| formula | space group | case | theory | result |
|---|---|---|---|---|
| Ga$_2$GeTe | I-42d | under biaxial strain of +3% in the (001) plane, other dimensions fixed | PBEsol+SOC | theoretical VBM–CBM gap 0.00 eV |
| InAl$_3$P$_3$Sb | Pmm2 | biaxial ε$_∥$ = -1.5%, (001) plane | r2SCAN-L | volume per atom 23.3 Å^3/atom |
| LaPtBiO$_6$ | P312 | - | HSE06 | theoretical VBM–CBM gap 2.93 eV |
| LuCoPO | P4/nmm | under biaxial strain of +1.5% in the (001) plane, other dimensions fixed | HSE06 | density of states within about 0.2 eV of the Fermi energy 0.139 states/eV per atom; spin polarization near E$_F$ 32.23 %; max. atomic spin moment m$_s$ 0.764 Bohr magnetons; energy relative to the unstrained structure 6.314 meV/atom; avg. in-plane stress (+ = tension) 4.752 GPa |